Within r2SCAN+rVV10, the reaction Ge-S + HCl → Ge-Cl + H-S of one molecule with one Ge-S bond in amorphous GeS2 (at one 2.21 Å bond picked as typical, with the attacked Ge bonded to 4 S, and the leaving S to 2 Ge at an angle of 98° to the bond, before the molecule comes) (remark: a learned potential made the glass) is found to have a Bader atomic charge Q of the attacked germanium centre of 1.34 e and a Bader effective charge of the departing S atom of -0.70 e. The reaction Ge-Se + NH3 → Ge-NH2 + H-Se of one molecule with one Ge-Se bond in amorphous GeSe2 (at one 2.35 Å bond picked as typical, with the attacked Ge bonded to 4 Se, and the leaving Se to 2 Ge at an angle of 107° to the bond, before the molecule comes) was studied in r2SCAN+rVV10 (remark: a learned potential made the glass), where its Bader atomic charge Q of the attacked germanium centre equals 0.99 e and its Bader effective charge of the departing Se atom equals -0.47 e. Within r2SCAN+rVV10, the reaction Ge-Se + HCl → Ge-Cl + H-Se of one molecule with one Ge-Se bond in amorphous phase of GeSe (at one typical 2.4 Å bond of the attacked GeSe4 unit, leaving Se shared by 2 Ge with a bond angle of 98°, transition-state values) (remark: a learned potential made the glass; the highest of 2 saddles; a higher saddle may lie on the way) is found to have a Bader atomic charge Q of the attacked germanium centre of 0.99 e, a Bader effective charge of the departing Se atom of -0.13 e, a Bader charge of the chlorine from the molecule of -0.65 e and a net atomic charge of the transferred H from Bader analysis of 0.01 e.